DFT-PBEsol gives La3MgN [Pm-3m] a ΔHf of -0.64 eV per atom. DFT-r2SCAN gives samarium pyrogermanate [C2/m, #12] a K0 of 122 GPa. DFT-HSE06 predicts that barium manganese niobate [P-3m1, #164] (remark: without scattering by spins) has a HSE06 lattice thermal conductivity in the a direction at 300 K from the phonon BTE of 3.55 W m⁻¹ K⁻¹, a HSE06-BTE κl ∥ b at 300 K of 3.55 W m⁻¹ K⁻¹, a phonon thermal conductivity along c at 300 K from Boltzmann transport calculations with the HSE06 hybrid functional of 2.87 W m⁻¹ K⁻¹, a κL,avg (300 K, isotopically pure, BTE, HSE06) of 3.33 W m⁻¹ K⁻¹ and a lattice thermal conductivity (LTC) along the highest-LTC direction, HSE06-BTE, 300 K of 3.55 W m⁻¹ K⁻¹. an independent-particle absorption spectrum (r2SCAN, shifted to HSE06's gap) gives Pd3RbO6 [C2/m, #12] (remark: by direct transitions alone, 0.09 eV above the indirect gap) an optical absorption edge taken at α = 1 μm⁻¹ of 1.99 eV. DD-r2SCANH with spin-orbit coupling gives Cd4O5H2 [P-3m1, #164] a calculated band gap Eg of 2.26 eV. HSE06 with spin-orbit coupling where it matters, averaged at 300 K, over all directions gives Bi2In2Se5 [R3m] (carriers: holes) an average hole effective mass (HSE06) of 0.26 m_0. DFT-PBEsol predicts that silver aluminum telluride [I-42d, #122] (temperature: 300, grain: 20) has a c-axis lattice thermal conductivity at 300 K (BTE, PBEsol) of 2.03 W m⁻¹ K⁻¹. DFT-r2SCAN predicts that sinoite (disilicon dinitride oxide) has a total magnetic moment per atom of 0.00 μB per atom. DFT-r2SCAN predicts that Ga4Cu2Li [P4/mmm, #123] has a ΔHf of -0.17 eV per atom. DFT-r2SCAN gives ordered Hf0.5Zr0.5Ir [Pm, #6] (spin-unpolarized) a volume of 17.9 Å3/atom. r2SCAN+rVV10 predicts that ZnCu2SiTe2S2 [C2, #5] has a K0 of 73 GPa. DFT-PBEsol gives CdGdRbTe3 [Cmcm, #63] (temperature: 300) a 4ph share of the total scattering rate of heat-carrying phonons in a PBEsol phonon BTE calculation at 300 K of 19.6 % and a phonon mean free path at 50% cumulative lattice thermal conductivity at 300 K (BTE, PBEsol) of 9.4 nm.